* TiO2 (titanium(IV) oxide) [No. 139]: DFT (r2SCAN) E_form -3.28 eV atom⁻¹ [lab value: TiO2 (TiO2 type): formation enthalpy -945 kJ/mol, or -3.26 eV/atom]